With r2SCAN+rVV10, we obtain for hexagonal Ni<sub>3</sub>AgAs<sub>3</sub> (P6<sub>3</sub>/m, No. 176) an enthalpy of formation of -0.1 eV atom⁻¹.
Calculations on trigonal Mg<sub>2</sub>CoSe<sub>3</sub> (P-3m1, No. 164) with r2SCAN+rVV10 yield an enthalpy of formation of -1.0 eV atom⁻¹.
Calculations on triclinic GeSbBr<sub>8</sub> (P-1, No. 2) with r2SCAN+rVV10 yield an enthalpy of formation of -0.6 eV atom⁻¹.
With r2SCAN, we obtain for tetragonal Rb<sub>2</sub>KZrSeClF<sub>4</sub> (I4mm, No. 107) an enthalpy of formation of -3.0 eV atom⁻¹.
Calculations on hexagonal CrVTe<sub>4</sub> (P-6m2, No. 187) with r2SCAN+rVV10 yield an enthalpy of formation of -0.3 eV atom⁻¹.
Calculations on tetragonal TlPb<sub>2</sub>BiO<sub>4</sub> (P4mm, No. 99) with r2SCAN+rVV10 yield an enthalpy of formation of -1.2 eV atom⁻¹.
Calculations on trigonal In<sub>2</sub>C (P-3m1, No. 164) with r2SCAN yield an enthalpy of formation of 0.8 eV atom⁻¹.
Calculations on monoclinic MgZnBeO<sub>3</sub> (P2<sub>1</sub>, No. 4) with r2SCAN yield an enthalpy of formation of -2.5 eV atom⁻¹.